{"compound": "CuCo4AlSe8", "space_group": "F-43m", "system": "As substituting for Se (next to 3 Co and 1 Cu), 12.5% As", "method": "mBJ", "remark": "doubtful", "total spin moment per cell [μB]": 0.396, "largest atomic spin magnetic moment [μB]": 0.089}
{"compound": "Sr₂GaVO₆", "space_group": "Fm-3m", "system": "chlorine substituting for oxygen, 1-in-24 replacement", "method": "r2SCAN", "total spin moment per cell [μB]": 1, "largest atomic spin magnetic moment [μB]": 0.762}
{"compound": "In₃Ga₂Al₃N₈", "space_group": "Pm", "system": "carbon substituting for nitrogen (site 5 of 8), 12.5% C-doped", "method": "LDA", "remark": "doubtful", "total spin moment per cell [μB]": 0.143, "largest atomic spin magnetic moment [μB]": 0.070}
{"compound": "GaAlO3", "space_group": "R32", "system": "Hg substituting for Al, 1 in 8", "method": "WC", "total spin moment per cell [μB]": 1, "largest atomic spin magnetic moment [μB]": 0.181}
{"compound": "triclinic Mg₂B₂O₅", "system": "gallium substituting for magnesium (site 2 of 2), 12.5% Ga-doped", "method": "r2SCAN", "total spin moment per cell [μB]": 1, "largest atomic spin magnetic moment [μB]": 0.470}
{"compound": "SrCu₂O₂", "space_group": "I4₁/amd", "system": "cobalt substituting for copper, 25% Co-doped", "method": "PBE", "total spin moment per cell [μB]": 2, "largest atomic spin magnetic moment [μB]": 1.750}
{"compound": "SnS2", "space_group": "I41/amd", "system": "P substituting for S, 1 in 16", "method": "LDA", "remark": "doubtful", "total spin moment per cell [μB]": 0.323, "largest atomic spin magnetic moment [μB]": 0.141}
{"compound": "Mg3Zn3S5Se", "space_group": "P3m1", "system": "Ga substituting for Zn (site 1 of 3), 1 in 12", "method": "PBEsol0", "remark": "doubtful", "total spin moment per cell [μB]": 0.500, "largest atomic spin magnetic moment [μB]": 0.122}
{"compound": "GaAlN2", "space_group": "P3m1", "system": "neutral N vacancy (next to 1 Al and 3 Ga), 36-atom cell", "method": "LDA", "remark": "doubtful", "total spin moment per cell [μB]": 0.000, "largest atomic spin magnetic moment [μB]": 0.000}
{"compound": "Sc₂InAl₂N₅", "space_group": "R3m", "system": "neutral aluminum vacancy (site 1 of 2), calculated in a cell of 40 atoms", "method": "r2SCAN", "remark": "doubtful: the moment doesn't fit the electron count, so bands are partly filled on this k-mesh", "total spin moment per cell [μB]": 2.75, "largest atomic spin magnetic moment [μB]": 0.282}
{"compound": "LaYNb₂O₈", "space_group": "C2", "system": "neutral niobium vacancy (site 2 of 2), calculated in a cell of 24 atoms", "method": "PBEsol", "total spin moment per cell [μB]": 5, "largest atomic spin magnetic moment [μB]": 0.846}
{"compound": "AlGaB4N6", "space_group": "Pm", "system": "Si substituting for B (site 1 of 4), 1 in 8", "method": "LDA", "remark": "doubtful", "total spin moment per cell [μB]": 0.362, "largest atomic spin magnetic moment [μB]": 0.028}
{"compound": "Cu₂PtWO₆", "space_group": "R-3", "system": "neutral copper vacancy, calculated in a cell of 40 atoms", "method": "PBEsol", "remark": "doubtful", "total spin moment per cell [μB]": 1}
{"compound": "cubic Y₂O₃", "space_group": "Ia-3", "system": "magnesium substituting for yttrium (site 2 of 2), 1-in-16 replacement", "method": "r2SCAN", "total spin moment per cell [μB]": 0.997, "largest atomic spin magnetic moment [μB]": 0.066}
{"compound": "InGa₃Se₃S", "space_group": "P3m1", "system": "chlorine substituting for selenium (site 3 of 3), 8.33% Cl-doped", "method": "LDA", "remark": "doubtful", "total spin moment per cell [μB]": 0.435, "largest atomic spin magnetic moment [μB]": 0.063}
{"compound": "Al₄P₂AsSb", "space_group": "Pm", "system": "selenium substituting for arsenic, 1-in-4 replacement", "method": "PBE", "remark": "doubtful", "total spin moment per cell [μB]": 0.165, "largest atomic spin magnetic moment [μB]": 0.018}
{"compound": "La₃GdPt₄Bi₄", "space_group": "P-43m", "system": "gallium substituting for platinum, 1-in-8 replacement", "method": "PBE", "remark": "doubtful", "total spin moment per cell [μB]": 13.95, "largest atomic spin magnetic moment [μB]": 6.928}
{"compound": "α-Cr₂O₃", "system": "neutral interstitial hydrogen atom, calculated in a cell of 40 atoms", "method": "r²SCAN+rVV10", "total spin moment per cell [μB]": 1, "largest atomic spin magnetic moment [μB]": 3.267}
{"compound": "GaAl4P2Sb3", "space_group": "Cm", "system": "Te substituting for P (site 1 of 2), 1 in 6", "method": "PBE+D3", "remark": "doubtful", "total spin moment per cell [μB]": 0.000, "largest atomic spin magnetic moment [μB]": 0.000}
{"compound": "YScGa₄N₆", "space_group": "Cm", "system": "zinc substituting for gallium (site 2 of 2), 25% Zn-doped", "method": "WC", "total spin moment per cell [μB]": 0.964, "largest atomic spin magnetic moment [μB]": 0.108}
{"compound": "GeSiN₂O", "space_group": "P2₁", "system": "sulfur substituting for nitrogen (next to 1 Ge and 2 Si), 12.5% S-doped", "method": "PBE", "total spin moment per cell [μB]": 1, "largest atomic spin magnetic moment [μB]": 0.647}
{"compound": "β-GaS", "space_group": "P63/mmc", "system": "neutral S-on-Ga antisite, 32-atom cell", "method": "r²SCAN+rVV10", "total spin moment per cell [μB]": 1, "largest atomic spin magnetic moment [μB]": 0.333}
{"compound": "ZrS₂", "system": "neutral sulfur vacancy in a sheet, in-plane strain ε_xx = ε_yy = -0.75%, 36 atoms per cell", "method": "PBEsol", "remark": "doubtful", "total spin moment per cell [μB]": 0.474, "largest atomic spin magnetic moment [μB]": 0.022}
{"compound": "LaAlO₃", "space_group": "Imma", "system": "zinc substituting for aluminum, 1-in-8 replacement", "method": "PBE+D3(BJ)", "remark": "doubtful: a missing or small moment may come from starting with too little spin, or none", "total spin moment per cell [μB]": 0.000, "largest atomic spin magnetic moment [μB]": 0.000}